DFT results

compound, system, theory, remark, result
amorphous Si3N4 with 4.3 NH2 and 4.3 NH per nm², "MoCl5 adsorbed on a full inhibitor layer of 1,2,4-triazole (bound by triazole + NH2* → C2H2N3* + NH3; 3.4 per nm²), less one molecule per cell,, 1.16 nm² cell, gas at 10 Pa", transition-state theory on optB88-vdW//r²SCAN+rVV10, not checked against measurements; one patch of a glass that a learned potential made; the slab has a lower form; with estimated vibrations, "log10 of the equilibrium fractional coverage by the intact molecule, ignoring reactions (400 °C) -1.8"
hydroxylated m-ZrO2(-111) slab carrying 4.5 bridging OH per nm², "tricarbonyl(trimethylenemethane)ruthenium adsorbed on a full inhibitor layer of (dimethylamino)trimethylsilane (bound by SiMe3(NMe2) + H* → SiC3H9* + C2H7N; 3.0 per nm²), less one molecule per cell,, 1.33 nm² surface unit cell, gas-phase pressure of 10 Pa", transition-state theory on ωB97M-V//r²SCAN+rVV10, not checked against measurements; with estimated vibrations, "log10 of the equilibrium fractional coverage by the intact molecule, ignoring reactions (250 °C) -5.2"
bare a-Al2O3, "HfCl4 adsorbed, 1.11 nm² surface unit cell, gas-phase pressure of 10 Pa", transition-state theory on r²SCAN+rVV10, one patch of a glass that a learned potential made, "log10 of the equilibrium fractional coverage by the intact molecule, ignoring reactions (250 °C) 0.0"
bare W(110), "tetrakis(dimethylamido)hafnium adsorbed on a full inhibitor layer of methanesulfonic acid (bound by MeSO3H → CH3SO3* + ½ H2; 6.1 per nm²), 1.48 nm² cell, gas at 10 Pa", transition-state theory on r²SCAN+rVV10, not checked against measurements; with estimated vibrations, "log10 of the equilibrium fractional coverage by the intact molecule, ignoring reactions (250 °C) -8.5"
bare ruthenium(0001), "tricarbonyl(trimethylenemethane)ruthenium adsorbed on a full inhibitor layer of 1,2,4-triazole (bound by triazole → C2H3N3*; 3.8 per nm²), 1.57 nm² surface unit cell, gas-phase pressure of 10 Pa", transition-state theory on rev-vdW-DF2//r²SCAN+rVV10, "not checked against measurements; the adsorbed precursor has a lower state, perhaps behind a barrier; with estimated vibrations", "log10 of the equilibrium fractional coverage by the intact molecule, ignoring reactions (250 °C) -9.0"
bare copper(111), "MoO2Cl2 adsorbed on a full inhibitor layer of acetic acid (bound by AcOH → C2H3O2* + ½ H2; 6.7 per nm²), 1.48 nm² surface unit cell, gas-phase pressure of 10 Pa", transition-state theory on r²SCAN+rVV10, not checked against measurements; with estimated vibrations, "log10 of the equilibrium fractional coverage by the intact molecule, ignoring reactions (400 °C) -9.3"
bare TiN(100) slab, "MoCl5 adsorbed on a full inhibitor layer of 1-hexyne (bound by BuCCH → C6H9* + ½ H2; 5.6 per nm²), 1.78 nm² surface unit cell, gas-phase pressure of 10 Pa", transition-state theory on rev-vdW-DF2//r²SCAN+rVV10, "not checked against measurements; it binds more strongly between the inhibitors; the adsorbed precursor is ionized, so this holds only at about one per cell; with estimated vibrations", "log10 of the equilibrium fractional coverage by the intact molecule, ignoring reactions (400 °C) -6.7"
amorphous SiO2 surface with an OH density of 4.1 nm⁻², "bis(cyclopentadienyl)cobalt adsorbed on a full inhibitor layer of bis(dimethylamino)dimethylsilane (bound by SiMe2(NMe2)2 + H* → SiC4H12N* + C2H7N; 2.1 per nm²), 1.45 nm² surface unit cell, gas-phase pressure of 10 Pa", transition-state theory on rev-vdW-DF2//r²SCAN+rVV10, not checked against measurements; one patch of a glass that a learned potential made; the slab has a lower form; with estimated vibrations, "log10 of the equilibrium fractional coverage by the intact molecule, ignoring reactions (250 °C) -6.4"
amorphous HfO2 surface with an OH density of 6.7 nm⁻², "(cyclopentadienyl)tris(dimethylamido)hafnium adsorbed on a full inhibitor layer of trichloro(propyl)silane (bound by Si(nPr)Cl3 + H* → SiC3H7Cl2* + HCl; 2.5 per nm²), less one molecule per cell,, 1.19 nm² surface unit cell, gas-phase pressure of 10 Pa", transition-state theory on rev-vdW-DF2//r²SCAN+rVV10, not checked against measurements; one patch of a glass that a learned potential made; with estimated vibrations, "log10 of the equilibrium fractional coverage by the intact molecule, ignoring reactions (250 °C) -6.8"
bare molybdenum(110), "diethylzinc adsorbed on a full inhibitor layer of (dimethylamino)trimethylsilane (bound by SiMe3(NMe2) → SiC5H14N* + ½ H2; 2.0 per nm²), 1.54 nm² surface unit cell, gas-phase pressure of 10 Pa", transition-state theory on rev-vdW-DF2//r²SCAN+rVV10, "not checked against measurements; the adsorbed precursor has a lower state, perhaps behind a barrier; the inhibitors move aside, over an unknown barrier; with estimated vibrations", "log10 of the equilibrium fractional coverage by the intact molecule, ignoring reactions (250 °C) -4.9"